DFT results

We ran our DFT code (LDA) on B in the Si(001) surface at a strain of +1% and P chemical potential Δμ = −0.08 eV and found that its surface energy (E_surf) is 0.836 J m⁻², its clearing chemical potential is -0.725 eV, its average surface stress τ_avg is 2.87 N/m, its distance to the nearest phase boundary is 0.43 eV and its seg. energy is -0.0474 eV.
We ran VASP (PBE) on Ge in the Si(001) surface at a strain of +1% and I chemical potential Δμ = −0.5 eV and found that its surface energy (E_surf) is 0.817 J m⁻², its clearing chemical potential is -0.989 eV, its average surface stress τ_avg is -0.616 N/m, its distance to the nearest phase boundary is 0.33 eV and its seg. energy is -0.0492 eV.